DFT results

compound & symmetry & case & method & ΔE_sub [eV] \\
\hline
ordered KBr0.75Cl0.25 & Im-3m, no. 229 & oxygen-for-bromine substitution (O_Br), 1 out of 12 & MACE-MPA-0 (machine-learned potential) & 2.4 \\